Calculated properties

InAl4As2P3 (space group R3m) by optB86b-vdW => calculated minimum direct energy gap 1.733 eV